Computed values

monoclinic HfSn$_2$N$_4$ (P2$_1$/m) by r2SCAN => density 6.816 g/cm³, average nearest-neighbor distance ⟨d$_{NN}$⟩ 2.040 angstrom, lattice constant a 8.361 angstrom, length of lattice vector b 3.467 angstrom, cell parameter along the c axis 8.787 angstrom, interaxial angle β in the conventional cell 115.5 degrees
cubic YSc$_3$Pt$_4$Bi$_4$ (P$\bar{4}$3m) by PBEsol => density 11.12 g/cm³, average nearest-neighbor distance ⟨d$_{NN}$⟩ 2.797 angstrom, lattice constant a 6.500 angstrom, mean Y–neighbor distance (4 nearest neighbors) 2.867 angstrom, mean Sc–neighbor distance (4 nearest neighbors) 2.798 angstrom
trigonal ordered Cd$_{0.5}$Hg$_{1.5}$PbS$_{1.5}$Se$_{1.5}$ (P31m) by LDA => density 7.009 g/cm³, average nearest-neighbor distance ⟨d$_{NN}$⟩ 2.574 angstrom, lattice constant a 7.642 angstrom, cell parameter along the c axis 6.847 angstrom, mean Cd–neighbor distance (4 nearest neighbors) 2.498 angstrom, mean Pb–neighbor distance (4 nearest neighbors) 2.802 angstrom
monoclinic TiSiN$_2$O (Cc) by PBEsol => density 2.826 g/cm³, average nearest-neighbor distance ⟨d$_{NN}$⟩ 1.710 angstrom, lattice constant a 9.548 angstrom, length of lattice vector b 5.806 angstrom, cell parameter along the c axis 5.087 angstrom, interaxial angle β in the conventional cell 90.11 degrees
SnSiSe4 (P21/c) by PBEsol => density 5.542 g/cm³, average nearest-neighbor distance ⟨d$_{NN}$⟩ 2.506 angstrom, lattice constant a 6.174 angstrom, length of lattice vector b 6.941 angstrom, cell parameter along the c axis 6.478 angstrom, interaxial angle β in the conventional cell 92.97 degrees
ScGa3O6 (R3) by r2SCAN => density 5.689 g/cm³, average nearest-neighbor distance ⟨d$_{NN}$⟩ 1.948 angstrom, lattice constant a 5.085 angstrom, cell parameter along the c axis 13.69 angstrom, mean Ga–neighbor distance (6 nearest neighbors) 2.013 angstrom
orthorhombic ordered Ti$_2$Ta$_{0.5}$Nb$_{0.5}$Ru$_3$ (Amm2) by PBEsol => density 10.16 g/cm³, average nearest-neighbor distance ⟨d$_{NN}$⟩ 2.656 angstrom, lattice constant a 3.082 angstrom, length of lattice vector b 6.153 angstrom, cell parameter along the c axis 18.46 angstrom, mean Ta–neighbor distance (8 nearest neighbors) 2.674 angstrom
tetragonal ordered KAl$_{0.5}$In$_{0.5}$Te$_2$ (I$\bar{4}$2m) by PBEsol => density 4.688 g/cm³, average nearest-neighbor distance ⟨d$_{NN}$⟩ 2.905 angstrom, lattice constant a 8.534 angstrom, cell parameter along the c axis 7.105 angstrom, mean Al–neighbor distance (4 nearest neighbors) 2.664 angstrom, mean In–neighbor distance (4 nearest neighbors) 2.814 angstrom